Computed values

Sr2Pt3InGa4 (P-4m2) was studied in r²SCAN, where its elastic stiffness C11 equals 121 GPa, its elastic stiffness C12 equals 65.4 GPa, its elastic stiffness C13 equals 82.4 GPa, its elastic stiffness C33 equals 139 GPa, its elastic stiffness C44 equals 36.2 GPa and its elastic stiffness C66 equals 20.2 GPa. Within r²SCAN+U, Ba3MnTi2O9 (P-3m1) is found to have an elastic stiffness C11 of 345 GPa, an elastic stiffness C12 of 99.7 GPa, an elastic stiffness C13 of 85.8 GPa, an elastic stiffness C33 of 358 GPa, an elastic stiffness C44 of 109 GPa and an elastic stiffness C14 of 19.2 GPa. LaPt4Al6 (P-6m2) was studied in r²SCAN, where its elastic stiffness C11 equals 223 GPa, its elastic stiffness C12 equals 114 GPa, its elastic stiffness C13 equals 112 GPa, its elastic stiffness C33 equals 230 GPa and its elastic stiffness C44 equals 65.6 GPa. Within r²SCAN, Ca2B8O13(OH)2 (P-1) is found to have an elastic stiffness C44 of 23.7 GPa, an elastic stiffness C55 of 49.7 GPa, an elastic stiffness C66 of 44.7 GPa, an elastic stiffness C14 of 2.6 GPa, an elastic stiffness C15 of 9.7 GPa and an elastic stiffness C16 of -8.9 GPa. BaSr4Ca (C2/m) was studied in r²SCAN, where its elastic stiffness C11 equals 29.8 GPa, its elastic stiffness C12 equals 1.2 GPa, its elastic stiffness C13 equals 5.6 GPa, its elastic stiffness C22 equals 26.5 GPa, its elastic stiffness C23 equals 8.0 GPa and its elastic stiffness C33 equals 21.5 GPa. Cu2GaSeS2 (Cc) was studied in r²SCAN, where its elastic stiffness C46 equals -9.1 GPa. Within r²SCAN, ZnTaO3F (P-1) is found to have an elastic stiffness C24 of 23.3 GPa, an elastic stiffness C25 of 9.6 GPa, an elastic stiffness C26 of -22.8 GPa, an elastic stiffness C34 of 29.5 GPa, an elastic stiffness C35 of 36.3 GPa and an elastic stiffness C36 of -31.3 GPa. Within r²SCAN+rVV10, K3TaTeSe3 (R3m) is found to have an elastic stiffness C11 of 24.8 GPa, an elastic stiffness C12 of 13.5 GPa, an elastic stiffness C13 of 15.5 GPa, an elastic stiffness C33 of 28.1 GPa, an elastic stiffness C44 of 14.8 GPa and an elastic stiffness C14 of -2.4 GPa. Within r²SCAN, Ag2HgSiSeS3 (Cm) is found to have an elastic stiffness C11 of 93.7 GPa, an elastic stiffness C12 of 36.0 GPa, an elastic stiffness C13 of 51.2 GPa, an elastic stiffness C22 of 68.9 GPa, an elastic stiffness C23 of 42.0 GPa and an elastic stiffness C33 of 69.1 GPa. Within r²SCAN, TiCuGeSi (P4/nmm) is found to have an elastic stiffness C11 of 230 GPa, an elastic stiffness C12 of 96.0 GPa, an elastic stiffness C13 of 84.7 GPa, an elastic stiffness C33 of 201 GPa, an elastic stiffness C44 of 102 GPa and an elastic stiffness C66 of 106 GPa. TiRh6Zn5 (Cmmm) was studied in r²SCAN, where its elastic stiffness C44 equals 106 GPa, its elastic stiffness C55 equals 104 GPa and its elastic stiffness C66 equals 57.1 GPa. TlBO2 (P4_1) was studied in r²SCAN, where its elastic stiffness C11 equals 25.2 GPa, its elastic stiffness C12 equals 13.1 GPa, its elastic stiffness C13 equals 13.0 GPa, its elastic stiffness C33 equals 97.9 GPa, its elastic stiffness C44 equals 15.7 GPa and its elastic stiffness C66 equals 10.4 GPa. meyerhofferite (CaB3O3(OH)5·H2O) was studied in r²SCAN+rVV10, where its elastic stiffness C44 equals 20.1 GPa, its elastic stiffness C55 equals 26.7 GPa, its elastic stiffness C66 equals 28.2 GPa, its elastic stiffness C14 equals -6.3 GPa, its elastic stiffness C15 equals -0.5 GPa and its elastic stiffness C16 equals 8.0 GPa. Within r²SCAN, LaPt4Zn (Cmmm) is found to have an elastic stiffness C44 of 29.1 GPa, an elastic stiffness C55 of 93.1 GPa and an elastic stiffness C66 of 39.6 GPa. Y3Mg4Au4 (Immm) was studied in r²SCAN, where its elastic stiffness C44 equals 11.5 GPa, its elastic stiffness C55 equals 23.5 GPa and its elastic stiffness C66 equals 45.3 GPa. zircon-type EuVO4 was studied in r²SCAN, where its elastic stiffness C11 equals 225 GPa, its elastic stiffness C12 equals 37.7 GPa, its elastic stiffness C13 equals 78.3 GPa, its elastic stiffness C33 equals 305 GPa, its elastic stiffness C44 equals 43.1 GPa and its elastic stiffness C66 equals 13.1 GPa. Within r²SCAN, Zr3Cu4Al2 (C2/m) is found to have an elastic stiffness C11 of 199 GPa, an elastic stiffness C12 of 105 GPa, an elastic stiffness C13 of 80.3 GPa, an elastic stiffness C22 of 200 GPa, an elastic stiffness C23 of 93.5 GPa and an elastic stiffness C33 of 190 GPa. Within r²SCAN, La2Pd2Cu (Immm) is found to have an elastic stiffness C44 of 7.9 GPa, an elastic stiffness C55 of 11.0 GPa and an elastic stiffness C66 of 36.0 GPa. KMo2O2Cl7 (C2/c) was studied in r²SCAN+U+rVV10, where its elastic stiffness C11 equals 25.5 GPa, its elastic stiffness C12 equals 8.2 GPa, its elastic stiffness C13 equals 11.2 GPa, its elastic stiffness C22 equals 20.4 GPa, its elastic stiffness C23 equals 12.5 GPa and its elastic stiffness C33 equals 19.5 GPa. V2Rh3 (Immm) was studied in r²SCAN, where its elastic stiffness C44 equals 125 GPa, its elastic stiffness C55 equals 51.1 GPa and its elastic stiffness C66 equals 129 GPa. Ni3Ti3Te2O16 (Cm) was studied in r²SCAN+U, where its elastic stiffness C44 equals 44.6 GPa, its elastic stiffness C55 equals 53.9 GPa, its elastic stiffness C66 equals 64.4 GPa, its elastic stiffness C15 equals 15.8 GPa, its elastic stiffness C25 equals 7.4 GPa and its elastic stiffness C35 equals 14.8 GPa. Within r²SCAN, Mo3CrB4 (Imm2) is found to have an elastic stiffness C44 of 221 GPa, an elastic stiffness C55 of 221 GPa and an elastic stiffness C66 of 253 GPa. MgNiIrGa (F-43m) was studied in r²SCAN, where its elastic stiffness C11 equals 195 GPa, its elastic stiffness C12 equals 154 GPa and its elastic stiffness C44 equals 102 GPa. C10H11CoNO8 (P21) was studied in r²SCAN+rVV10, where its elastic stiffness C44 equals 24.3 GPa, its elastic stiffness C55 equals 25.8 GPa, its elastic stiffness C66 equals 19.8 GPa, its elastic stiffness C15 equals 16.5 GPa, its elastic stiffness C25 equals 0.9 GPa and its elastic stiffness C35 equals 22.7 GPa. Within r²SCAN, BiIn2SbO8 (Cmmm) is found to have an elastic stiffness C11 of 409 GPa, an elastic stiffness C12 of 20.7 GPa, an elastic stiffness C13 of 140 GPa, an elastic stiffness C22 of 270 GPa, an elastic stiffness C23 of 121 GPa and an elastic stiffness C33 of 365 GPa. Within r²SCAN, RuP3 (P-1) is found to have an elastic stiffness C11 of 343 GPa, an elastic stiffness C12 of 87.4 GPa, an elastic stiffness C13 of 57.5 GPa, an elastic stiffness C22 of 347 GPa, an elastic stiffness C23 of 81.4 GPa and an elastic stiffness C33 of 389 GPa. YPd2Cu2Ag (Imm2) was studied in r²SCAN, where its elastic stiffness C44 equals 53.9 GPa, its elastic stiffness C55 equals 66.5 GPa and its elastic stiffness C66 equals 43.7 GPa. Within r²SCAN, Zr2NbRu (P4/mmm) is found to have an elastic stiffness C11 of 254 GPa, an elastic stiffness C12 of 118 GPa, an elastic stiffness C13 of 105 GPa, an elastic stiffness C33 of 195 GPa, an elastic stiffness C44 of 68.0 GPa and an elastic stiffness C66 of 45.0 GPa. Within r²SCAN+rVV10, BaPd2Se4 (P21/m) is found to have an elastic stiffness C46 of -3.9 GPa. Within r²SCAN, Sc7Mg2 (P-31m) is found to have an elastic stiffness C11 of 97.1 GPa, an elastic stiffness C12 of 37.0 GPa, an elastic stiffness C13 of 19.9 GPa, an elastic stiffness C33 of 116 GPa, an elastic stiffness C44 of 24.8 GPa and an elastic stiffness C15 of 19.1 GPa. Ca3Si2As4 (C2/c) was studied in r²SCAN, where its elastic stiffness C44 equals 29.9 GPa, its elastic stiffness C55 equals 30.6 GPa, its elastic stiffness C66 equals 48.1 GPa, its elastic stiffness C15 equals 2.2 GPa, its elastic stiffness C25 equals -2.9 GPa and its elastic stiffness C35 equals 2.6 GPa. La3P2Se (P-3m1) was studied in r²SCAN+rVV10, where its elastic stiffness C11 equals 135 GPa, its elastic stiffness C12 equals 41.4 GPa, its elastic stiffness C13 equals 55.8 GPa, its elastic stiffness C33 equals 117 GPa, its elastic stiffness C44 equals 60.8 GPa and its elastic stiffness C14 equals 21.4 GPa.